Computed values

G0W0@HSE06 run on ordered In₀.₇₅Al₀.₂₅N in #8 finished: minimum direct G0W0 band gap (HSE06 starting point) = 1.82 eV, difference between the lowest direct and fundamental band gaps (E_dir − Eg) from G₀W₀ on top of HSE06 = 0.00 eV